Simulation summary

PBE gives CsLiNb2O6 (P4/mmm) (remark: doubtful: it includes the strain energy of another functional's geometry) a formation energy of -2.32 eV/atom.